DFT results

ZrVRu2 in P4/mmm / HSE06 hybrid DFT / volume: 15.5 Å³ per atom
HgZnCdSe3 in Cc, -1% uniaxial strain along [010] / Stillinger-Weber (force field) / volume: 26.0 Å³ per atom
Zr3NbCN3 in Amm2 / DFT-LDA / volume: 11.5 Å³ per atom
NaC2O2 in C2/m / DFT-LDA (remark: doubtful: it relaxed to a cell whose proportions differ from the given one's by over 8%) / volume: 11.6 Å³ per atom